- GaAlNP(11-20) (space group R3m), 5.1 Å thick film: r2SCAN conduction band minimum below the vacuum level 4.57 eV
- silicon dioxide(010) (space group Cc), 4.4 Å thick film: PBE calculated energy band gap 5.38 eV; vs measured: bulk SiO2 (hexagonal, P3121): band gap = 8.9 eV (direct)